formula	case	theory	remark	result
aqueous-phase hydrolysis of the Si-N linkage by water in the Si(OH)₃-NHBH₂ cluster representing SiBN	associative pathway in pure water, 3 extra explicit H2O	DLPNO-CCSD(T)/CBS//B3LYP-D4 plus ωB97M-V/SMD solvation	this method missed its lab check; ωB97M-V's Si-N barriers are far below those from measured etch rates	effective activation Gibbs energy at 25 °C (maximum rise above the lowest preceding minimum, reactants included) 118.5 kJ mol⁻¹; log10 of the Eyring rate constant per bond (s⁻¹) in pure water at 25 °C -8.0
aqueous cleavage of the Hf-O bond of Hf(OH)3-OTi(OH)3 (a cluster model of doped or mixed HfO2) by H2O2 (keeping its O-O bond)	with 3 more explicit water molecules and 1 mol dm⁻³ etchant, entering group attaches to the metal first, not the most favourable route found	PBE0-D3(BJ)/SMD//B3LYP-D4	this method missed its lab check; the metal has fewer neighbors than in many solids, so may react far more easily than its film; the metal may hold too few waters; ωB97M-V's barriers on metals are below measured ones; forms with a further bridge, which can be much lower, were left out	effective activation Gibbs energy at 25 °C (maximum rise above the lowest preceding minimum, reactants included) 70.0 kJ mol⁻¹
aqueous oxidation of the Si-H bond of Si(SiH3)(NH2)(OH)-H (a cluster model of silicon with nitrogen) by HO2⁻	stepwise oxidative pathway, 1 M etchant, 3 added explicit waters	r2SCAN-D4/SMD//B3LYP-D4	this method missed its lab check; probably overstates the barrier, as another protonated group would leave first	ΔG‡(25 °C, largest rise from reactants or any earlier minimum, incl. off-path) 33.3 kJ mol⁻¹; log10 of the Eyring rate constant per bond (s⁻¹) at 25 °C and 1 M etchant 7.0
the aqueous cleavage of the Ge-O bond of GeH2(GeH3)-OH (a cluster model of germanium) by HCl	3 further explicit waters, etchant at 1 mol/L, its parts already together, associative path	r2SCAN-D4/SMD//B3LYP-D4	this method missed its lab check	effective activation Gibbs energy at 25 °C (maximum rise above the lowest preceding minimum, reactants included) 24.2 kJ mol⁻¹; log10 k (Eyring, per bond, k in s⁻¹, 25 °C, 1 M preassociated etchant) 8.6